DFT results

We ran transition-state theory on rev-vdW-DF2//r2SCAN+rVV10 (no better than guessing on published processes) on the initial uptake of (cyclopentadienyl)tris(dimethylamido)hafnium after the inhibitor aniline (100 Pa; a layer with a one-molecule gap in each cell wherever it stays) on clean W(110) compared with amorphous SiO2 with an OH density of 4.1 nm⁻² (precursor partial pressure 10 Pa) (remark: this method missed its lab check on sticking probabilities; first steps on ideal surfaces, not a film's selectivity; one patch of a glass that a learned potential made; the slab has a lower form; this approach missed its lab check on selectivity; uptake on W(110) may be too high) and found that its log10 of the uptake rate ratio of W(110) to SiO2 at 150 °C is 0.0, its log10 of the uptake rate ratio of W(110) to SiO2 at 250 °C is 0.0 and its log10 of the uptake rate ratio of W(110) to SiO2 at 350 °C is -0.4.